Simulation summary

We ran PET-OMat-S (machine-learned potential) on the point defect Cu$_{Ni}$ (site 1 of 2) in tetragonal RhNi$_3$Al$_4$ (space group P4/mmm) (1/12 substitution) and found that its substitution energy is 0.82 eV.